According to transition-state theory on rev-vdW-DF2//r2SCAN+rVV10 (no better than guessing on published processes), the initial uptake of tetrakis(dimethylamido)titanium after the inhibitor acetylacetone (enol) (100 Pa; a layer with a one-molecule gap in each cell wherever it stays) on Ru(0001) (clean) vs. a-SiO2 (4.1 OH nm⁻²) (p_precursor = 10 Pa) (remark: this method missed its lab check on sticking probabilities; first steps on ideal surfaces, not a film's selectivity; one patch of a glass that a learned potential made; the slab has a lower form; this approach missed its lab check on selectivity; uptake on Ru(0001) may be too high; uptake on SiO2 may be too high) has a log10 of the uptake rate on Ru(0001) over that on SiO2 (150 °C) of -0.8, a log10 of the uptake rate on Ru(0001) over that on SiO2 (250 °C) of -2.3 and a log10 of the uptake rate on Ru(0001) over that on SiO2 (350 °C) of -2.1.